{"compound": "La-doped wurtzite Al0.67Sc0.33N with La on 16.7% of cation sites", "system": "(0001) film at +1% biaxial strain, one quasi-random Al24Sc16La8N48 cell", "method": "DFT-LDA", "remark": "not checked against measurements", "static dielectric constant in the c-plane, strain-clamped": 14.03, "clamped static relative permittivity along the c axis": 18.04}
{"compound": "reaction TaCp(CO)* → Ta(CO)* + (Cp)* on Al-terminated Al3Ta(110)", "method": "harmonic transition-state theory on RPBE//rev-vdW-DF2", "remark": "only an estimate, as no saddle converged", "decadic logarithm of the forward rate coefficient in s⁻¹ at 200 °C": -13.2, "decadic logarithm of the forward rate coefficient in s⁻¹ at 300 °C": -8.5, "decadic logarithm of the forward rate coefficient in s⁻¹ at 400 °C": -5.3, "log10(k_rev/s⁻¹) at 300 °C, per site at unit coverages": 6.6}
{"compound": "thermal ALD of IrSi on Si-terminated IrSi(011) (axes b < a < c) from IrCl3, then Si2Cl6, then H2", "system": "doses: 10 Pa for 2 s then 100 Pa for 10 s then 100 Pa for 10 s, with 5 s purges", "method": "a mean-field microkinetic model on r2SCAN+rVV10//rev-vdW-DF2 (worse than guessing on published processes)", "remark": "this model missed its lab check; growth from the precursor alone may be false; some by-products' volatility is assumed; saturation is unsure, as dense layers rebuild the surface; self-limited growth, off the film's composition", "net Ir GPC at 200 °C [atoms/nm²]": 4.8, "net Si GPC at 200 °C [atoms/nm²]": 0.00}
{"compound": "gaseous NMe", "system": "name: methylnitrogen", "method": "PBE0-D3(BJ)//ωB97X-D3(BJ)", "remark": "not checked against measurements", "vertical ionization energy [eV]": 11.06, "first adiabatic ionization energy (cation relaxes to a rearranged structure) [eV]": 7.65}
{"compound": "CuAu-I ordered GaInAs2", "space_group": "#115", "system": "interstitial H diffusion, an ordered alloy, path: the lowest for long-range travel along one line, charge +1", "method": "GGA-PBEsol", "remark": "a rival form or path lies close; not checked against measurements", "lowest eigenvalue of the saddle-point elastic dipole tensor relative to the orientation-averaged ground state (positive for lattice expansion) [eV]": -7.4, "intermediate principal component of the activation elastic dipole, saddle point minus orientation-averaged ground state (positive if it expands the crystal) [eV]": -1.2, "max. principal value of the migration dipole tensor, transition state minus orientational average of the ground state (> 0 for expansion) [eV]": -1.0}
{"compound": "α-cristobalite SiO2(101) at a single-silanol coverage of 4.9 groups/nm²", "system": "etch step (*O)3Si(CF3) + HF(g) + H2O(g) → (*O)2SiF(CF3) + *OH + H2O(g) (HF breaking the Si-O back bond, with H2O as the proton's relay), 1.63 nm² cell", "method": "RPBE//r2SCAN+rVV10", "remark": "r2SCAN+rVV10 missed its lab check on barriers; a lower path may exist; the product is barely a minimum; the saddle may be that of another motion", "reverse barrier from the adsorbed products [eV]": 0.02}
{"compound": "initially bare cubic TaN(100), after replacing 2.6 N per nm² by O", "system": "0.77 nm² cell", "method": "r2SCAN+rVV10", "remark": "a rebuilt layer, which a real surface needn't reach; r2SCAN+rVV10's magnetism here may be an artefact; the starting surface has a lower form", "mean net atomic charge (Bader) of added O with 1 Ta neighbors [e]": -0.95, "mean O-Ta bond length for added O bonded to 1 Ta [Å]": 1.715}
{"compound": "molecular N2 interstitial defect in amorphous InGaO (In/Ga = 1/2)", "system": "at a site beside a void where it rests at charge 0 as an N2 molecule, with N bonded to no metal, and N bonded to no metal, Fermi level at the conduction band minimum, against N2 gas", "method": "DD-PBE0", "remark": "a learned potential made the glass; not checked against measurements; without dispersion; one site in one model; includes a lasting rearrangement of the glass", "formation energy of the defect in the 0 charge state [eV]": 1.92}
{"compound": "a shorted capacitor of tetragonal (P4mm) PbTiO3 (001) between Co-ended CoAl(001) electrodes", "system": "17 cation planes thick, ending in TiO2, CsCl-type CoAl strained to fit the film, abrupt single-domain model", "method": "PBEsol on r2SCAN+rVV10 geometries", "remark": "the same calculation in r2SCAN+rVV10 missed its lab check; carriers spilled into the film in r2SCAN+rVV10, so barriers and fields reflect a pinned band edge, not the interface; includes any change in the interface's bonding", "n-type SBH difference between polarization states (away from minus toward the electrode) [eV]": 1.00}
{"compound": "a-In–Ga–Zn–O with cation ratio In:Ga:Zn = 1:3:2", "system": "O atom (bonded to 2 Ga and 1 Zn at 1.83 to 1.90 Å), defect-free, quenched sample 7", "method": "HSE06 on r2SCAN geometries", "remark": "such values missed their lab check; a learned potential made the glass", "¹⁷O quadrupole coupling constant (C_Q) [MHz]": 5.19}
{"compound": "mono-I-terminated Si(100)-(2×1) (one I bonded to each dimer atom)", "system": "etch step (*Si)2(*SiI)SiI + HI(g) → (*Si)2SiI2 + *SiHI (HI breaking the Si-Si dimer bond), 1.18 nm² cell", "method": "RPBE//r2SCAN+rVV10", "remark": "not checked against measurements; includes the strain of a crowded layer", "ΔE_ads before reaction (negative if bound) [eV]": 0.04, "reaction energy from the separated reactants to the product [eV]": 2.53}
{"compound": "adlayer of vtms on Al-terminated θ-CuAl2(001)", "system": "1.83 nm² cell, vtms: vinyltrimethylsilane, SiC5H12", "method": "rev-vdW-DF2", "remark": "not checked against measurements; the surface itself rearranges; a forced packing, past saturation", "adsorption energy per adsorbate averaged over the adlayer, 3.3 per square nanometre, negative if bound [eV]": -1.13, "adsorption energy per adsorbate averaged over the adlayer, 3.8 per square nanometre, negative if bound [eV]": -0.74, "adsorption energy per adsorbate averaged over the adlayer, 4.4 per square nanometre, negative if bound [eV]": -0.03}